Computed values

Formula, Symmetry, System, Method, Remark, Formation energy [eV]
CdHgZn2Se4, P1, "neutral Se vacancy (next to 1 Hg and 3 Zn), 32-atom cell, from the pure elements", r2SCAN, -, 2.09
Co2PtTe4, Fd-3m, "neutral Pt-on-Co antisite, 28-atom cell, from the pure elements", r2SCAN+rVV10, -, -0.62
Ru8GeSi7, "P4/mmm, tetragonal", "neutral Si vacancy (V_Si) (site 3 of 5), 32-atom cell, from the pure elements", MS-B86bl, doubtful: it includes the strain energy of another functional's geometry, 1.44
Sc5ZrP6, C2/m, "neutral Sc-on-P antisite (site 2 of 2), 36-atom cell, from the pure elements", PBEsol, -, 5.04
MoTi7CN3, "Cm, monoclinic", "neutral Ti vacancy (V_Ti) (site 6 of 7), 36-atom cell, from the pure elements", PBEsol, -, 4.51
InAgScY, "F-43m, cubic", "neutral Sc-on-Y antisite (Sc_Y), 32-atom cell, from the pure elements", HSE06, doubtful: it includes the strain energy of another functional's geometry, 0.16
In2Ga2AsSb3, Amm2, "neutral In-on-As antisite, 32-atom cell, from the pure elements", MS1, doubtful: it includes the strain energy of another functional's geometry, 1.27
In2Cu, "I41/acd, tetragonal", "neutral In-on-Cu antisite (In_Cu), 24-atom cell, Cu-rich", r2SCAN, -, 0.98
ZrTiCu2Si4, P4mm, "neutral Si vacancy (next to 4 Si, 2 Ti and 2 Zr), 32-atom cell, from the pure elements", LDA, doubtful: it includes the strain energy of another functional's geometry, 2.49
YPd2Zn4, P42/mnm, "neutral Zn vacancy, 28-atom cell, from the pure elements", PET-OMat-S (machine-learned potential), -, 1.06
Mg3Y3PdCuAl, P3, "neutral Mg vacancy, 27-atom cell, from the pure elements", PBEsol, -, 1.79
Mo2V2S5Se3, Pm, "neutral V vacancy (next to 1 S and 5 Se), 24-atom cell, from the pure elements", r2SCAN+D3(BJ), "doubtful: the cell, or its vacuum, may be too small for this result", 4.45
MgB2C2, "Pnnm, orthorhombic", "neutral C vacancy (V_C), 60-atom cell, from the pure elements", PBEsol, -, 4.20
CuAuY2Si2, "P-6m2, hexagonal", "neutral Cu vacancy (V_Cu), 24-atom cell, from the pure elements", MACE-MPA-0 (machine-learned potential), -, 1.28
ZnN2H4Te, P21, "neutral H vacancy (site 1 of 4), 32-atom cell, from the pure elements", r2SCAN+D3(BJ)-ATM, -, 1.51
Al2Ga2PAs3, "Fmm2, orthorhombic", "neutral Al vacancy (V_Al), 40-atom cell, from the pure elements", PBEsol, -, 4.07
VMnMgP2O8F2, "P-1, triclinic", "neutral O vacancy (Vac_O) (site 4 of 4), 30-atom cell, from the pure elements", vdW-DF-cx, doubtful: it includes the strain energy of another functional's geometry, 4.14
Cu2HgSnSe3Te, Cm, "neutral Sn vacancy, 32-atom cell, from the pure elements", PBEsol, -, 2.27
Gd4Sr3O9, "R3, rhombohedral", "neutral O vacancy (V_O) (site 1 of 3), 32-atom cell, from the pure elements", PBEsol, -, 6.00
Zn3Mg4, "R-3, rhombohedral", "neutral Mg vacancy (V_Mg) (next to 2 Mg and 6 Zn), 28-atom cell, Zn-rich", r2SCAN, -, 0.13
YOs2Si2, I4/mmm, "neutral Os-on-Si antisite, 25-atom cell, from the pure elements", r2SCAN, -, 2.68
Zn2MgSrGe2, "P-3m1, trigonal", "neutral Ge self-interstitial (Ge_i), 24-atom cell, from the pure elements", MACE-MPA-0 (machine-learned potential), -, 1.97
TcF2Cl2, Cmmm, "neutral Cl-on-Tc antisite, 30-atom cell, from the pure elements", r2SCAN, doubtful: it includes the strain energy of another functional's geometry, 6.02
Cs3RbCd2Pb2, Pm, "neutral Cs vacancy (site 3 of 3), 32-atom cell, from the pure elements", PBEsol, -, 1.08
ZnCd5S2Te4, "Pm, monoclinic", "neutral S vacancy (V_S) (site 2 of 2), 24-atom cell, from the pure elements", optB88-vdW, doubtful: it includes the strain energy of another functional's geometry, 2.48
TaPt2, Immm, "neutral Pt vacancy, 27-atom cell, Ta-rich", HSE06, doubtful: it includes the strain energy of another functional's geometry, 1.50
TlGaO2, Ima2, "neutral Ga interstitial, 32-atom cell, from the pure elements", PBEsol, -, 2.53
ScGe2TaO8, "I-4, tetragonal", "neutral O vacancy (V_O) (site 2 of 2), 24-atom cell, from the pure elements", PBEsol, -, 3.70
CoSO4, Pnma, "neutral S vacancy, 48-atom cell, from the pure elements", r2SCAN+rVV10, not the ground state; doubtful: it includes the strain energy of another functional's geometry, 8.65
PdAl5, I4/mcm, "neutral N interstitial, 48-atom cell, Al-rich", SevenNet-0 (machine-learned potential), -, -0.92
GaFe6Mn, "P-6m2, hexagonal", "neutral Ga-on-Fe antisite (Ga_Fe) (site 2 of 2), 24-atom cell, from the pure elements", HSE06, doubtful: it includes the strain energy of another functional's geometry, -0.33
Al3Ga4ZnSr2, "P-4m2, tetragonal", "neutral Al vacancy (V_Al) (5-fold site), 30-atom cell, from the pure elements", MACE-MPA-0 (machine-learned potential), -, 0.64